Relaxed structures from a DFT study of CH3CH2I adsorbed on Ru(0001) precovered with 4.9 I per nm²

They can include metastable forms and reference structures, such as a clean host or a free molecule. Learned potentials proposed many of the starting structures, and made any amorphous part.

A slab (C2H5I6Ru64), relaxed in rev-vdW-DF2 with the first 32 atoms held:
77
Lattice="10.8425 0 0 -5.4212 9.3898 0 0 0 27.5" pbc="T T F"
Ru 0 1.565 6
Ru 2.711 1.565 6
Ru 5.421 1.565 6
Ru 8.132 1.565 6
Ru -1.355 3.912 6
Ru 1.355 3.912 6
Ru 4.066 3.912 6
Ru 6.777 3.912 6
Ru -2.711 6.26 6
Ru 0 6.26 6
Ru 2.711 6.26 6
Ru 5.421 6.26 6
Ru -4.066 8.607 6
Ru -1.355 8.607 6
Ru 1.355 8.607 6
Ru 4.066 8.607 6
Ru 1.355 0.783 8.138
Ru 4.066 0.783 8.138
Ru 6.777 0.783 8.138
Ru 9.487 0.783 8.138
Ru 0 3.13 8.138
Ru 2.711 3.13 8.138
Ru 5.421 3.13 8.138
Ru 8.132 3.13 8.138
Ru -1.355 5.477 8.138
Ru 1.355 5.477 8.138
Ru 4.066 5.477 8.138
Ru 6.777 5.477 8.138
Ru -2.711 7.825 8.138
Ru 0 7.825 8.138
Ru 2.711 7.825 8.138
Ru 5.421 7.825 8.138
Ru -0.003 1.557 10.272
Ru 2.718 1.565 10.265
Ru 5.424 1.556 10.256
Ru 8.142 1.562 10.26
Ru -1.356 3.925 10.264
Ru 1.357 3.909 10.26
Ru 4.073 3.916 10.263
Ru 6.79 3.911 10.271
Ru -2.704 6.259 10.278
Ru -0.004 6.25 10.269
Ru 2.718 6.259 10.266
Ru 5.426 6.263 10.286
Ru -4.063 8.597 10.292
Ru -1.354 8.602 10.269
Ru 1.365 8.6 10.274
Ru 4.08 8.603 10.287
Ru 1.358 0.804 12.316
Ru 4.071 0.785 12.312
Ru 6.788 0.793 12.314
Ru 9.473 0.783 12.342
Ru 2.708 3.132 12.307
Ru 5.419 3.12 12.294
Ru 8.153 3.135 12.334
Ru 0.002 3.153 12.319
Ru -1.364 5.465 12.318
Ru 1.345 5.481 12.317
Ru 4.066 5.468 12.332
Ru 6.794 5.462 12.343
Ru -2.694 7.82 12.348
Ru -0.016 7.821 12.334
Ru 2.712 7.799 12.329
Ru 5.443 7.83 12.393
I 8.094 1.572 14.589
I 1.39 2.498 14.576
I 5.412 4.513 14.567
I -1.394 8.768 14.597
I 1.893 6.64 14.682
I 5.334 8.3 15.122
H -3.333 6.854 15.842
C -4.139 7.211 16.493
H 6.1 6.37 16.85
H -3.14 9.004 17.212
C -3.693 8.137 17.6
H -4.544 8.506 18.19
H -3.024 7.588 18.284

A slab (C2H5I6Ru64), relaxed in rev-vdW-DF2 with the first 32 atoms held:
77
Lattice="10.8425 0 0 -5.4212 9.3898 0 0 0 27.5" pbc="T T F"
Ru 0 1.565 6
Ru 2.711 1.565 6
Ru 5.421 1.565 6
Ru 8.132 1.565 6
Ru -1.355 3.912 6
Ru 1.355 3.912 6
Ru 4.066 3.912 6
Ru 6.777 3.912 6
Ru -2.711 6.26 6
Ru 0 6.26 6
Ru 2.711 6.26 6
Ru 5.421 6.26 6
Ru -4.066 8.607 6
Ru -1.355 8.607 6
Ru 1.355 8.607 6
Ru 4.066 8.607 6
Ru 1.355 0.783 8.138
Ru 4.066 0.783 8.138
Ru 6.777 0.783 8.138
Ru 9.487 0.783 8.138
Ru 0 3.13 8.138
Ru 2.711 3.13 8.138
Ru 5.421 3.13 8.138
Ru 8.132 3.13 8.138
Ru -1.355 5.477 8.138
Ru 1.355 5.477 8.138
Ru 4.066 5.477 8.138
Ru 6.777 5.477 8.138
Ru -2.711 7.825 8.138
Ru 0 7.825 8.138
Ru 2.711 7.825 8.138
Ru 5.421 7.825 8.138
Ru 0 1.557 10.272
Ru 2.718 1.562 10.266
Ru 5.422 1.558 10.258
Ru 8.141 1.562 10.26
Ru -1.356 3.925 10.264
Ru 1.357 3.909 10.261
Ru 4.074 3.917 10.267
Ru 6.789 3.91 10.27
Ru -0.002 6.25 10.267
Ru -2.702 6.261 10.274
Ru 2.719 6.259 10.267
Ru 5.426 6.263 10.284
Ru -4.066 8.597 10.295
Ru -1.356 8.603 10.268
Ru 1.365 8.6 10.274
Ru 4.079 8.601 10.285
Ru 1.352 0.801 12.328
Ru 4.072 0.785 12.318
Ru 6.789 0.795 12.313
Ru 9.47 0.784 12.33
Ru 2.709 3.129 12.307
Ru 5.42 3.121 12.298
Ru 8.152 3.135 12.333
Ru 0.001 3.154 12.319
Ru -1.362 5.465 12.315
Ru 1.346 5.482 12.318
Ru 4.072 5.471 12.339
Ru 6.8 5.461 12.335
Ru -2.695 7.82 12.348
Ru -0.02 7.824 12.326
Ru 2.714 7.801 12.328
Ru 5.414 7.828 12.393
I 8.11 1.554 14.588
I 1.391 2.485 14.568
I 5.49 4.525 14.571
I -1.347 8.725 14.592
I 1.926 6.629 14.681
I 5.745 8.305 15.157
H 4.182 6.454 16.416
C 4.756 7.267 16.871
H 3.084 8.635 17.065
H 5.616 6.867 17.422
C 3.916 8.239 17.663
H 4.508 9.087 18.036
H 3.485 7.719 18.537

A slab (C2H5I6Ru64), relaxed in rev-vdW-DF2 with the first 32 atoms held:
77
Lattice="10.8425 0 0 -5.4212 9.3898 0 0 0 27.5" pbc="T T F"
Ru 0 1.565 6
Ru 2.711 1.565 6
Ru 5.421 1.565 6
Ru 8.132 1.565 6
Ru -1.355 3.912 6
Ru 1.355 3.912 6
Ru 4.066 3.912 6
Ru 6.777 3.912 6
Ru -2.711 6.26 6
Ru 0 6.26 6
Ru 2.711 6.26 6
Ru 5.421 6.26 6
Ru -4.066 8.607 6
Ru -1.355 8.607 6
Ru 1.355 8.607 6
Ru 4.066 8.607 6
Ru 1.355 0.783 8.138
Ru 4.066 0.783 8.138
Ru 6.777 0.783 8.138
Ru 9.487 0.783 8.138
Ru 0 3.13 8.138
Ru 2.711 3.13 8.138
Ru 5.421 3.13 8.138
Ru 8.132 3.13 8.138
Ru -1.355 5.477 8.138
Ru 1.355 5.477 8.138
Ru 4.066 5.477 8.138
Ru 6.777 5.477 8.138
Ru -2.711 7.825 8.138
Ru 0 7.825 8.138
Ru 2.711 7.825 8.138
Ru 5.421 7.825 8.138
Ru 5.415 1.549 10.26
Ru -0.003 1.553 10.273
Ru 2.724 1.555 10.274
Ru 8.138 1.561 10.26
Ru -1.35 3.912 10.255
Ru 1.358 3.906 10.264
Ru 4.073 3.916 10.266
Ru 6.779 3.911 10.268
Ru -2.704 6.261 10.267
Ru 0.007 6.254 10.261
Ru 2.724 6.257 10.27
Ru 5.423 6.263 10.286
Ru -4.063 8.596 10.297
Ru -1.361 8.616 10.269
Ru 1.361 8.606 10.274
Ru 4.079 8.607 10.29
Ru 1.372 0.786 12.341
Ru 4.073 0.768 12.319
Ru 6.763 0.795 12.328
Ru 9.457 0.793 12.341
Ru 0 3.135 12.309
Ru 2.71 3.123 12.317
Ru 5.397 3.118 12.311
Ru 8.137 3.123 12.306
Ru -1.344 5.468 12.307
Ru 1.358 5.483 12.316
Ru 4.074 5.457 12.341
Ru 6.802 5.487 12.333
Ru 0.004 7.845 12.316
Ru 2.711 7.814 12.319
Ru -2.688 7.826 12.352
Ru 5.407 7.828 12.391
I 8.018 1.667 14.591
I 1.315 2.429 14.569
I -2.48 6.207 14.594
I 1.344 7.041 14.569
I 4.848 4.26 14.687
I 5.446 8.39 15.127
H 3.714 6.546 16.119
C 4.403 7.183 16.681
H 5.208 6.579 17.117
H 2.938 8.705 17.174
C 3.72 8.106 17.661
H 4.429 8.792 18.146
H 3.241 7.505 18.453

A slab (C2H5I6Ru64), relaxed in rev-vdW-DF2 with the first 32 atoms held:
77
Lattice="10.8425 0 0 -5.4212 9.3898 0 0 0 27.5" pbc="T T F"
Ru 0 1.565 6
Ru 2.711 1.565 6
Ru 5.421 1.565 6
Ru 8.132 1.565 6
Ru -1.355 3.912 6
Ru 1.355 3.912 6
Ru 4.066 3.912 6
Ru 6.777 3.912 6
Ru -2.711 6.26 6
Ru 0 6.26 6
Ru 2.711 6.26 6
Ru 5.421 6.26 6
Ru -4.066 8.607 6
Ru -1.355 8.607 6
Ru 1.355 8.607 6
Ru 4.066 8.607 6
Ru 1.355 0.783 8.138
Ru 4.066 0.783 8.138
Ru 6.777 0.783 8.138
Ru 9.487 0.783 8.138
Ru 0 3.13 8.138
Ru 2.711 3.13 8.138
Ru 5.421 3.13 8.138
Ru 8.132 3.13 8.138
Ru -1.355 5.477 8.138
Ru 1.355 5.477 8.138
Ru 4.066 5.477 8.138
Ru 6.777 5.477 8.138
Ru -2.711 7.825 8.138
Ru 0 7.825 8.138
Ru 2.711 7.825 8.138
Ru 5.421 7.825 8.138
Ru -0.005 1.557 10.269
Ru 2.72 1.562 10.271
Ru 5.424 1.574 10.284
Ru 8.134 1.558 10.272
Ru -1.358 3.912 10.257
Ru 1.359 3.903 10.253
Ru 4.077 3.908 10.277
Ru 6.78 3.909 10.272
Ru -2.707 6.267 10.272
Ru 0.013 6.268 10.261
Ru 2.724 6.251 10.272
Ru 5.424 6.264 10.275
Ru -4.071 8.595 10.272
Ru -1.349 8.609 10.271
Ru 1.354 8.607 10.28
Ru 4.082 8.601 10.273
Ru 1.323 0.774 12.318
Ru 4.074 0.784 12.333
Ru 6.786 0.797 12.335
Ru 9.475 0.766 12.342
Ru -0.006 3.131 12.295
Ru 2.695 3.111 12.337
Ru 5.415 3.122 12.348
Ru 8.135 3.13 12.337
Ru -1.341 5.481 12.29
Ru 1.364 5.466 12.297
Ru 6.8 5.51 12.332
Ru -2.714 7.845 12.338
Ru 2.73 7.791 12.324
Ru 5.421 7.819 12.326
Ru 4.084 5.476 12.352
Ru -0.006 7.82 12.353
I 1.172 2.376 14.573
I -2.504 4.923 14.606
I 1.515 6.767 14.619
I 8.109 1.029 14.698
I -1.722 8.881 14.675
I 4.48 4.319 14.772
H 6.025 7.258 14.853
H 4.418 7.651 15.532
C 5.402 7.222 15.769
C 5.298 5.835 16.32
H 5.896 7.883 16.505
H 6.247 5.381 16.626
H 4.527 5.702 17.089

A slab (C2H5I6Ru64), relaxed in rev-vdW-DF2 with the first 32 atoms held:
77
Lattice="10.8425 0 0 -5.4212 9.3898 0 0 0 27.5" pbc="T T F"
Ru 0 1.565 6
Ru 2.711 1.565 6
Ru 5.421 1.565 6
Ru 8.132 1.565 6
Ru -1.355 3.912 6
Ru 1.355 3.912 6
Ru 4.066 3.912 6
Ru 6.777 3.912 6
Ru -2.711 6.26 6
Ru 0 6.26 6
Ru 2.711 6.26 6
Ru 5.421 6.26 6
Ru -4.066 8.607 6
Ru -1.355 8.607 6
Ru 1.355 8.607 6
Ru 4.066 8.607 6
Ru 1.355 0.783 8.138
Ru 4.066 0.783 8.138
Ru 6.777 0.783 8.138
Ru 9.487 0.783 8.138
Ru 0 3.13 8.138
Ru 2.711 3.13 8.138
Ru 5.421 3.13 8.138
Ru 8.132 3.13 8.138
Ru -1.355 5.477 8.138
Ru 1.355 5.477 8.138
Ru 4.066 5.477 8.138
Ru 6.777 5.477 8.138
Ru -2.711 7.825 8.138
Ru 0 7.825 8.138
Ru 2.711 7.825 8.138
Ru 5.421 7.825 8.138
Ru 8.133 1.549 10.274
Ru 0.003 1.561 10.264
Ru 2.715 1.558 10.267
Ru 5.444 1.559 10.262
Ru -1.349 3.912 10.258
Ru 1.356 3.908 10.254
Ru 4.072 3.91 10.26
Ru 6.778 3.909 10.275
Ru -2.71 6.263 10.274
Ru 0.008 6.262 10.266
Ru 2.729 6.256 10.268
Ru 5.422 6.265 10.288
Ru -4.067 8.597 10.291
Ru -1.354 8.604 10.266
Ru 1.361 8.612 10.28
Ru 4.075 8.611 10.288
Ru 1.341 0.791 12.331
Ru 4.091 0.764 12.312
Ru 6.79 0.793 12.321
Ru 0.006 3.139 12.303
Ru 2.717 3.133 12.305
Ru 5.42 3.106 12.332
Ru 8.117 3.122 12.319
Ru 4.072 5.441 12.337
Ru -1.354 5.47 12.316
Ru 1.359 5.471 12.302
Ru 6.789 5.478 12.329
Ru -2.69 7.838 12.339
Ru 0.004 7.827 12.33
Ru 2.705 7.831 12.332
Ru 9.48 0.794 12.354
Ru 5.412 7.821 12.388
I -0.006 1.768 14.584
I 4.029 3.747 14.591
I -2.682 4.695 14.574
I 1.366 6.923 14.573
I -1.969 9.052 14.69
I 5.458 7.338 15.12
H 3.327 8.844 15.845
C 4.125 8.467 16.496
H 4.75 9.292 16.853
H 3.084 6.697 17.217
C 3.657 7.552 17.603
H 4.499 7.164 18.194
H 3 8.117 18.286
